Calculated properties

compound & symmetry & case & functional & remark & lowest principal value of the saddle's elastic dipole less the ground state's orientation average (positive if it expands the crystal) [eV] & middle principal value of the saddle's elastic dipole less the ground state's orientation average (positive if it expands the crystal) [eV] & highest principal value of the saddle's elastic dipole less the ground state's orientation average (positive if it expands the crystal) [eV] \\
\hline
Nb & Im-3m & F migration by the interstitial mechanism, path: the lowest for long-range travel & PBEsol & an unconfirmed saddle; this method missed its lab check & 0.4 & 2.7 & 2.7 \\
α-germanium & - & Ca$_{i}$ migration, path: the lowest for long-range travel, charge +2 & PBEsol & the same calculation in r2SCAN missed its lab check & -6.1 & 6.8 & 6.8 \\
4H-silicon carbide & - & Ru$_{i}$ migration, path: the lowest for long-range travel within one plane, charge +2 & r2SCAN & a rival form or path lies close; not checked against measurements & -1.7 & 8.3 & 17.8 \\
tantalum (Ta) & Im$\bar{3}$m & V$_{Ta}$-mediated Mn$_{Ta}$ diffusion, path: the lowest for long-range travel & RPBE & the same calculation in PBEsol missed its lab check & 5.4 & 5.4 & 5.7 \\
c-indium oxide & - & Ru$_{i}$ migration, path: the lowest for long-range travel, charge +2 & HSE06 & a change of spin could lower the barrier; the supercell may bias an open shell's anisotropy; not checked against measurements & 3.1 & 12.1 & 15.5 \\
rock-salt titanium nitride & - & V$_{N}$-mediated As$_{N}$ diffusion, path: the lowest for long-range travel & RPBE & a rival form or path lies close; not checked against measurements & 5.1 & 8.1 & 21.8 \\
rock-salt tantalum carbide & Fm$\bar{3}$m & B$_{i}$ migration, path: the lowest for long-range travel & RPBE & a rival form or path lies close; not checked against measurements & -4.3 & -1.8 & 22.6 \\
alpha-calcium fluoride & - & H$_{i}$ migration, path: the lowest for long-range travel, charge +1 & r2SCAN & not checked against measurements & -1.2 & -0.7 & 2.6 \\
fcc Ir & Fm-3m & Pd migration by the vacancy mechanism, path: the lowest for long-range travel, on Ir's site, paired with a vacancy of Ir & PBEsol & this method missed its lab check & -1.4 & 5.4 & 20.3 \\
α-quartz silica & - & F$_{i}$ migration, path: the lowest for long-range travel along one line, charge -1 & r2SCAN & a rival form or path lies close; not checked against measurements & -6.5 & -1.6 & 5.0 \\
HfZrO4 & Pc & Ga migration by the interstitial mechanism, an ordered alloy, path: the lowest for long-range travel along one line, charge +3 & HSE06 & a rival form or path lies close; not checked against measurements & -13.3 & -4.3 & 8.6 \\
monoclinic zirconia & - & Mn$_{i}$ migration, path: the lowest for long-range travel along one line, charge +3 & r2SCAN & a rival form or path lies close; the supercell may bias an open shell's anisotropy; not checked against measurements & -0.1 & 10.4 & 20.5 \\
MnP-type nickel monosilicide & Pnma & V$_{Ni}$-mediated Zn$_{Ni}$ diffusion, path: the lowest for long-range travel along one line & RPBE & a rival form or path lies close; not checked against measurements & 2.1 & 5.5 & 15.6 \\
monoclinic hafnium oxide & P2$_{1}$/c & Ta$_{i}$ migration, path: the lowest for long-range travel along one line, charge +2 & PBEsol & a rival form or path lies close; the supercell may bias an open shell's anisotropy; not checked against measurements & -10.5 & 7.3 & 20.7 \\
cubic yttrium oxide & Ia$\bar{3}$ & V$_{Y}$-mediated Ge$_{Y}$ diffusion, path: the lowest for long-range travel, charge -2 & PBEsol & a rival form or path lies close; not checked against measurements & -9.5 & -1.4 & 5.2 \\
wurtzite AlN & P63mc & Mn migration by the interstitial mechanism, path: the lowest for long-range travel within one plane, charge +2 & HSE06 & the supercell may bias an open shell's anisotropy; not checked against measurements & -1.7 & -1.6 & 10.1 \\